Computed values

ring opening of adsorbed cyclo[CCCHCHCHCH] to CCHCHCHCHC* on Pt(111) / optB88-vdW//rev-vdW-DF2 (remark: the same calculation in rev-vdW-DF2 missed its lab check) / activation barrier from the adsorbed reactant 1.41 eV
Ti(C₆H₆)₂* → Ti(C₆H₆)* + C₆H₆* on C54-TiSi₂(111) (Si-terminated) with 7.7 CH₃/nm² preadsorbed, cell cross-section 1.82 nm^2 / optB88-vdW//rev-vdW-DF2 (remark: the same calculation in rev-vdW-DF2 missed its lab check on clean surfaces' barriers; the surface itself rearranges) / activation barrier from the adsorbed reactant 1.78 eV / energy of the transition state relative to the gas-phase reactant 1.04 eV
N₂O(ads) → NO(ads) + N(ads) on Mo(110) at a Cl precoverage of 8.9 nm⁻², cell cross-section 1.12 nm^2 / optB88-vdW//rev-vdW-DF2 (remark: the same calculation in rev-vdW-DF2 missed its lab check on clean surfaces' barriers; the layer rearranges into a higher form than its reference, and a lower one may exist; an adsorbed state may be short-lived) / activation barrier from the adsorbed reactant 0.39 eV
the reaction EtCpH* → (EtCp)* + H* on Al-terminated NiAl(100), EtCpH: 1-ethylcyclopentadiene / r2SCAN+rVV10//rev-vdW-DF2 (remark: the same calculation in rev-vdW-DF2 missed its lab check) / activation barrier from the adsorbed reactant 0.97 eV / energy of the transition state relative to the gas-phase reactant -1.84 eV